First-principles data

crystal	space group	method	result
TiAlCa2Si2O9F	P1	r²SCAN	rms displacement of O along the a axis at 298 K 0.075 Å; √⟨u_b²⟩ of O at 298 K 0.073 Å; root-mean-square displacement of oxygen along the c axis at 298 K 0.085 Å; rms displacement of F along the a axis at 298 K 0.083 Å; √⟨u_b²⟩ of F at 298 K 0.084 Å; root-mean-square displacement of fluorine along the c axis at 298 K 0.064 Å
C4H8Cl2NpO3	C2/c	r2SCAN+rVV10	rms displacement of Np along the a axis at 298 K 0.137 Å; √⟨u_b²⟩ of Np at 298 K 0.135 Å; root-mean-square displacement of neptunium along the c axis at 298 K 0.109 Å; rms displacement of H along the a axis at 298 K 0.251 Å; √⟨u_b²⟩ of H at 298 K 0.232 Å; root-mean-square displacement of hydrogen along the c axis at 298 K 0.297 Å
CaSnO3	R-3	r²SCAN	root-mean-square displacement of calcium along the c axis at 298 K 0.078 Å; root mean square atomic displacement (Ca, ⊥ c, 298 K) 0.078 Å; root-mean-square displacement of tin along the c axis at 298 K 0.066 Å; root mean square atomic displacement (Sn, ⊥ c, 298 K) 0.058 Å; root-mean-square displacement of oxygen along the c axis at 298 K 0.082 Å; root mean square atomic displacement (O, ⊥ c, 298 K) 0.079 Å
Ir2CaBa7O12	R32	r²SCAN	root-mean-square displacement of oxygen along the c axis at 298 K 0.087 Å; root mean square atomic displacement (O, ⊥ c, 298 K) 0.094 Å
scrutinyite (lead dioxide)	-	r²SCAN	rms displacement of Pb along the a axis at 298 K 0.072 Å; √⟨u_b²⟩ of Pb at 298 K 0.073 Å; root-mean-square displacement of lead along the c axis at 298 K 0.069 Å; rms displacement of O along the a axis at 298 K 0.099 Å; √⟨u_b²⟩ of O at 298 K 0.095 Å; root-mean-square displacement of oxygen along the c axis at 298 K 0.090 Å
CdSeO4·H2O	P21/c	r²SCAN	rms displacement of Cd along the a axis at 298 K 0.120 Å; √⟨u_b²⟩ of Cd at 298 K 0.117 Å; root-mean-square displacement of cadmium along the c axis at 298 K 0.120 Å; rms displacement of H along the a axis at 298 K 0.161 Å; √⟨u_b²⟩ of H at 298 K 0.165 Å; root-mean-square displacement of hydrogen along the c axis at 298 K 0.183 Å
CsNa3P4O12·4H2O	Imm2	r²SCAN	rms displacement of O along the a axis at 298 K 0.134 Å; √⟨u_b²⟩ of O at 298 K 0.139 Å; root-mean-square displacement of oxygen along the c axis at 298 K 0.143 Å
Cr3BO6	Pnma	r2SCAN+U	rms displacement of Cr along the a axis at 298 K 0.052 Å; √⟨u_b²⟩ of Cr at 298 K 0.051 Å; root-mean-square displacement of chromium along the c axis at 298 K 0.052 Å; rms displacement of B along the a axis at 298 K 0.062 Å; √⟨u_b²⟩ of B at 298 K 0.061 Å; root-mean-square displacement of boron along the c axis at 298 K 0.054 Å